| Formula | Space group | System | Method | Surface energy [J/m2] |
|---|---|---|---|---|
| (100) PtCoZr₄ surface | No. 97 | 13.0 Å thick | PET-OMat-S (machine-learned potential) | 1.63 |
| (110) CoMo₄Nb₅ surface | No. 123 | 4.5 Å thick | PET-OMat-S (machine-learned potential) | 2.31 |